Calculated properties

compound, system, functional, remark, result
1L-GaSe on polar 1L-Ga₂Se₃ (α-In₂Se₃ type), "cells: 1×1 on 1×1, strained to fit: polar layer, polar-layer dipole: from away (initial) to toward GaSe (final)", rev-vdW-DF2, not checked against measurements, change in total energy per unit area 1.07 meV/Å^2; change in the electrostatic potential step ΔV (vacuum above minus vacuum below) 2.106 V; Δ[⟨φ⟩(GaSe atoms) − ⟨φ⟩(polar-layer atoms)] 1.002 V
1L-WSe₂ on polar 1L-Ga₂Se₃ (α-In₂Se₃ type), "2×2 on √3×√3 cells, rotated by 30°, the polar layer strained to fit, as the polar layer's dipole switches from away from WSe2 to toward it", rev-vdW-DF2, not checked against measurements, "change in total energy per unit area 1.20 meV/Å^2; variation of the valence band offset (VBO), taken as the edge of WSe₂ minus that of the polar layer -0.966 eV; Δ[⟨φ⟩(WSe₂ atoms) − ⟨φ⟩(polar-layer atoms)] 0.948 V"
1L-ZrS₂ on polar 1L-Ga₂Se₃ (α-In₂Se₃ type), "cells: 1×1 on 1×1, strained to fit: polar layer, polar-layer dipole: from away (initial) to toward ZrS₂ (final)", rev-vdW-DF2, "not checked against measurements; rough, as the gap is nearly or fully closed", "change in total energy per unit area -1.06 meV/Å^2; variation of the valence band offset (VBO), taken as the edge of ZrS₂ minus that of the polar layer -0.411 eV; change in the ZrS₂ conduction band edge measured from the polar layer's conduction band edge -0.406 eV; Δ[⟨φ⟩(ZrS₂ atoms) − ⟨φ⟩(polar-layer atoms)] 0.438 V"
single GaS sheet placed on a single polar sheet of CuInP₂S₆, "√3×√3 on 1×1 cells, rotated by 30°, the polar layer strained to fit, as the polar layer's dipole switches from away from GaS to toward it", r2SCAN+rVV10, not checked against measurements, change in total energy per unit area -1.73 meV/Å^2; change in the electrostatic potential step ΔV (vacuum above minus vacuum below) 1.061 V; change in the GaS conduction band edge measured from the polar layer's conduction band edge -0.656 eV; Δ[⟨φ⟩(GaS atoms) − ⟨φ⟩(polar-layer atoms)] 0.577 V
1L-MoS₂ on polar 1L-Ga₂S₃ (α-In₂Se₃ type), "2×2 on √3×√3 cells, rotated by 30°, the polar layer strained to fit, as the polar layer's dipole switches from away from MoS2 to toward it", r2SCAN+rVV10, not checked against measurements, "change in total energy per unit area 0.54 meV/Å^2; change in the electrostatic potential step ΔV (vacuum above minus vacuum below) 3.017 V; variation of the valence band offset (VBO), taken as the edge of MoS₂ minus that of the polar layer -1.421 eV; change in the MoS₂ conduction band edge measured from the polar layer's conduction band edge -1.476 eV; Δ[⟨φ⟩(MoS₂ atoms) − ⟨φ⟩(polar-layer atoms)] 1.482 V"
monolayer GaSe-type AlS on a polar monolayer of CuInP2S6, "√3×√3 on 1×1 cells, rotated by 30°, the polar layer strained to fit, as the polar layer's dipole switches from away from GaSe-type AlS to toward it", optB86b-vdW, not checked against measurements, change in total energy per unit area -1.36 meV/Å^2; change in the electrostatic potential step ΔV (vacuum above minus vacuum below) 0.897 V; change in the conduction band offset (GaSe-type AlS's edge minus the polar layer's) -0.558 eV; change in the mean electrostatic potential at GaSe-type AlS's atoms relative to the polar layer's 0.485 V
monolayer HfS2 on a polar monolayer of CuInP2S6, "√3×√3 on 1×1 cells, rotated by 30°, the polar layer strained to fit, as the polar layer's dipole switches from away from HfS2 to toward it", rev-vdW-DF2, not checked against measurements, "change in total energy per unit area -1.62 meV/Å^2; change in the electrostatic potential step ΔV (vacuum above minus vacuum below) 0.906 V; variation of the valence band offset (VBO), taken as the edge of HfS₂ minus that of the polar layer -0.444 eV; change in the HfS₂ conduction band edge measured from the polar layer's conduction band edge -0.511 eV; Δ[⟨φ⟩(HfS₂ atoms) − ⟨φ⟩(polar-layer atoms)] 0.491 V"
monolayer BN on a polar monolayer of α-In2Se3-type Al2Se3, "√7×√7 on √3×√3 cells, rotated by 11°, the polar layer strained to fit, as the polar layer's dipole switches from away from BN to toward it", rev-vdW-DF2, not checked against measurements, "change in total energy per unit area 0.34 meV/Å^2; change in the electrostatic potential step ΔV (vacuum above minus vacuum below) 3.358 V; variation of the valence band offset (VBO), taken as the edge of BN minus that of the polar layer -1.672 eV; Δ[⟨φ⟩(BN atoms) − ⟨φ⟩(polar-layer atoms)] 1.663 V"
single BN sheet placed on a single polar sheet of CuInP₂Se₆, "√7×√7 on 1×1 cells, rotated by 19°, the polar layer strained to fit, as the polar layer's dipole switches from away from BN to toward it", rev-vdW-DF2, not checked against measurements, "change in total energy per unit area -0.89 meV/Å^2; change in the electrostatic potential step ΔV (vacuum above minus vacuum below) 0.637 V; variation of the valence band offset (VBO), taken as the edge of BN minus that of the polar layer -0.281 eV; Δ[⟨φ⟩(BN atoms) − ⟨φ⟩(polar-layer atoms)] 0.326 V"
single WS₂ sheet placed on a single polar sheet of CuInP₂S₆, "cells: 2×2 on 1×1, strained to fit: polar layer, polar-layer dipole: from away (initial) to toward WS₂ (final)", r2SCAN+rVV10, not checked against measurements, "change in total energy per unit area -1.64 meV/Å^2; change in the electrostatic potential step ΔV (vacuum above minus vacuum below) 0.988 V; variation of the valence band offset (VBO), taken as the edge of WS₂ minus that of the polar layer -0.453 eV; change in the WS₂ conduction band edge measured from the polar layer's conduction band edge -0.518 eV; Δ[⟨φ⟩(WS₂ atoms) − ⟨φ⟩(polar-layer atoms)] 0.487 V"
1L-PtS₂ on polar 1L-Ga₂S₃ (α-In₂Se₃ type), "cells: 1×1 on 1×1, strained to fit: polar layer, polar-layer dipole: from away (initial) to toward PtS₂ (final)", optB86b-vdW, not checked against measurements, "change in total energy per unit area 0.93 meV/Å^2; change in the electrostatic potential step ΔV (vacuum above minus vacuum below) 2.836 V; variation of the valence band offset (VBO), taken as the edge of PtS₂ minus that of the polar layer -1.365 eV; change in the PtS₂ conduction band edge measured from the polar layer's conduction band edge -1.365 eV; Δ[⟨φ⟩(PtS₂ atoms) − ⟨φ⟩(polar-layer atoms)] 1.373 V"
single HfSe₂ sheet placed on a single polar sheet of CuInP₂Se₆, "√3×√3 on 1×1 cells, rotated by 30°, the polar layer strained to fit, as the polar layer's dipole switches from away from HfSe2 to toward it", optB86b-vdW, not checked against measurements, change in total energy per unit area -0.55 meV/Å^2; change in the electrostatic potential step ΔV (vacuum above minus vacuum below) 0.581 V; change in the HfSe₂ conduction band edge measured from the polar layer's conduction band edge -0.296 eV; Δ[⟨φ⟩(HfSe₂ atoms) − ⟨φ⟩(polar-layer atoms)] 0.268 V